Calculated properties

We ran SOGGA on CTiZr (space group No. 12) and found that its volume is 15 Å^3/atom.
We ran DFT-r2SCAN on lithium hexafluoroantimonate(V) (LiSbF6) (space group No. 148) (remark: doubtful) and found that its volume is 13 Å^3/atom.